First-principles data

Formula; Symmetry; System; Theory; Remark; Isotropic ⁹¹Zr hyperfine coupling a [MHz]
ZrHfO4; Pc, #7; N_O, polar orthorhombic phase, Hf and Zr in alternate (001) planes, charge +2, spin 1/2, on the O site with 2 Hf and 1 Zr at a mean 2.11 Å, about C1 symmetry, nucleus: Zr with 7 O at 2.02 to 2.45 Å, 3.25 Å from the atom with the most spin; r2SCAN on HSE06 geometries; "the isotropic part is numerically unsure by about 3 MHz; the isotropic part lacks core polarization; in a test radical the isotropic part was over 25% off the all-electron value"; -13.2
baddeleyite (ZrO2); -; Al_Zr, charge 0, spin 1/2, about C1 symmetry, nucleus: Zr with 7 O at 2.05 to 2.32 Å, 2.32 Å from the atom with the most spin; HSE06; "a lower, rearranged state exists; the isotropic part is numerically unsure by about 3 MHz; the isotropic part lacks core polarization"; 8.63